- Pd₉AgBi₂ (space group P4/mmm, tetragonal): r²SCAN average volume per atom 16.6 Å3/atom
- Rb3LiZn2F8 (space group P-3m1): r²SCAN energy offset between the first and second valence bands 0.00 eV
- Hf₆SnSb (space group Pm-3, cubic): r²SCAN elastic constant C11 236 GPa, elastic constant C12 58.0 GPa, elastic constant C44 18.8 GPa
- Cr4GaC2P (space group P-6m2): r²SCAN (remark: metallic, and in good metals electrons carry most of the heat) B/G 1.61, longitudinal speed of sound 6.51 km/s, transverse acoustic velocity 3.79 km/s, average sound velocity 4.20 km/s, TD 555 K, minimum lattice contribution to the thermal conductivity 1.5 W/(m·K)
- Mg(NH₃)₂I₂ (space group C2/m, monoclinic): r2SCAN+rVV10 shifted to the HSE06 gap refractive index at 589 nm in a direction 11° from the a axis 1.80, index of refraction along b at a wavelength of 589 nm 1.87, refractive index n for 589 nm light polarised at 12° to the c axis 1.88
- FeMo₃S₄ (space group P-1, triclinic): HSE06 calculated band gap 1.24 eV
- TbTiSi (space group P4/nmm, tetragonal): r²SCAN imaginary part of the dielectric constant due to interband transitions at 3 eV 12, imaginary part of the dielectric constant due to interband transitions at 5 eV 7.3
- ordered Ba₀.₅Sr₀.₅Sb (space group Cm, monoclinic): r2SCAN+rVV10 N(EF) including spin-orbit coupling 0.13 per eV per atom
- CuGaHfSe3 (space group Cmcm): r²SCAN electron effective mass along [100] 0.20 m_e, effective electron mass in the c direction 2.9 m_e, effective mass of electrons along the crystallographic b axis 3.6 m_e
- Sr2Pt3Ge5 (space group Ibam): r²SCAN DOS at the Fermi level 0.33 per eV per atom
- Mg3Pd (space group Cmcm): r²SCAN reflectance at a wavelength of 450 nm 80 %, reflectance at a wavelength of 550 nm 84 %, reflectance at a wavelength of 633 nm 82 %, reflectance at a wavelength of 650 nm 82 %
- Sc₂Ru₄Ga₃ (space group C2/m, monoclinic): r²SCAN ħω_p 2.68 eV, root mean square (RMS) electron velocity on the Fermi surface 3.49 ×10⁵ m/s, ρ0 × λ 25.3 ×10⁻¹⁶ Ω m², min. plasma freq. 2.18 eV, largest principal plasma frequency 3.17 eV, ρλ product along the best axis 18.8 ×10⁻¹⁶ Ω m²